Computed values

compound	case	functional	remark	Si 2p3/2 core-electron binding energy (CEBE) from the adsorbate-free substrate's vacuum level on a scale anchored to one measured line [eV]	binding energy offset of the silicon 2p3/2 photoemission peak from the substrate's own peak [eV]
clean Si(100)-p(2×2) surface with asymmetric dimers	surface Si atom (bonded to 3 Si, and to I of the adsorbate; 0.5 Å below the adsorbate-free surface's top heavy atom; one of 3 alike) beside reacted TiI4 (split into I3Ti (on Si) and I (on Si)), surface concentration Γ = 0.85 nm⁻²	HSE06 ΔSCF on r2SCAN+rVV10 geometries	its lab check passed, but had no case like this; other products may be lower	105.12	0.83